Simulation summary

* HfNbMoN3 (space group R3): r2SCAN meta-GGA formation energy -1.2 eV/atom
* cesium molybdenum oxide (Cs₂Mo₂O₇) (space group P1̄, #2): r2SCAN meta-GGA formation energy -2.2 eV/atom [measured: Cs2Mo2O7 (phase not stated): formation enthalpy -550.3 kcal/mol (298.15 K, solution calorimetry)]
* Ge₁₂O₃N₁₄ (space group Cm, #8): r2SCAN+rVV10 formation energy -0.4 eV/atom
* UB6O12 (space group P-1): r2SCAN meta-GGA formation energy -2.7 eV/atom
* Mn2FeNiAl4 (space group C2/m): r2SCAN meta-GGA formation energy -0.4 eV/atom
* RbBa₃Sr₄Ir₄Ta₄O₂₄ (space group P4̄3m, #215): r2SCAN meta-GGA formation energy -2.6 eV/atom
* calcium tin oxide (CaSn₃O₇) (space group P1̄, #2): r2SCAN meta-GGA formation energy -2.1 eV/atom
* zirconium titanium nitride (ZrTi₄N₆) (space group Cmcm, #63): r2SCAN meta-GGA formation energy -1.8 eV/atom
* scandium cobalt phosphide (ScCo₂P₂) (space group I4/mmm, #139): r2SCAN meta-GGA formation energy -1.0 eV/atom
* nickel oxide (Ni₁₅O₁₄) (space group C2/m, #12): r2SCAN meta-GGA formation energy -1.1 eV/atom
* Zr₁₆Si₄C₅N₁₅ (space group P3m1, #156): r2SCAN meta-GGA formation energy -1.5 eV/atom
* FeCoB (space group Ima2): r2SCAN meta-GGA formation energy -0.2 eV/atom
* Y3AlN (space group Pm-3m): r2SCAN meta-GGA formation energy -1.1 eV/atom
* Mo-Pd-In compound Mo₃Pd₂₅In₄ (space group Pm3̄m, #221): r2SCAN meta-GGA formation energy -0.3 eV/atom
* La₃As₂Se (space group Immm, #71): r2SCAN meta-GGA formation energy -2.0 eV/atom
* strontium hafnium oxide (Sr₃Hf₂O₇) (space group Ccce, #68): r2SCAN+rVV10 formation energy -3.6 eV/atom
* barium chromium oxide (Ba₃CrO₅) (space group I4/mcm, #140): r2SCAN meta-GGA formation energy -2.8 eV/atom
* magnesium telluride (MgTe) (space group Pnnm, #58): r2SCAN meta-GGA formation energy -1.0 eV/atom [measured: MgTe (wurtzite, P63mc): formation enthalpy -209.2 kJ/mol (298 K)]
* Li₂SrAl₂O₂N₂ (space group P4₂/m, #84): r2SCAN meta-GGA formation energy -2.0 eV/atom
* Be₁₁Al₂Si₁₁P₂₄ (space group C2, #5): LAK formation energy -0.5 eV/atom
* ordered Mg₀.₂₅Cd₀.₇₅Te (space group I4̄2m, #121): r2SCAN meta-GGA formation energy -0.7 eV/atom
* RuOF₂ (space group P6/mmm, #191): r2SCAN meta-GGA formation energy -1.6 eV/atom
* AlO(OH) (space group C2/m, #12): r2SCAN meta-GGA formation energy -2.5 eV/atom [measured: AlO(OH) (boehmite): formation enthalpy -996.1 kJ/mol, or -2.581 eV/atom (298 K, recommended value)]
* copper indium zirconium sulfide (CuInZr₂S₆) (space group P2₁/m, #11): r2SCAN+rVV10 formation energy -1.3 eV/atom